Computed values

## Cu2SnP2 (P-3m1), (10-11) surface, 5.9 Å thick film
DFT-r2SCAN results
average nearest-neighbor distance: 2.346 Å
slab thickness d between the centres of the outermost atoms: 3.829 Å
minimum interatomic distance: 2.240 Å

## KAg3CdC6N6 (P312), neutral vacant C site, 34-atom supercell
DFT-PBEsol results
remark: doubtful: it relaxed to a cell whose proportions differ from the given one's by over 8%
M_tot per cell: 2 μB
maximum local spin moment: 1.417 μB

## VNbO4 (C2/c)
r²SCAN+D3(BJ)-ATM results
magnetic moment: 0.33 μ_B/atom

## ordered NbW0.5Mo0.5 (F-43m)
DFT-PBEsol results
remark: without LO-TO splitting
highest-frequency Γ mode without LO–TO splitting: 257 cm^-1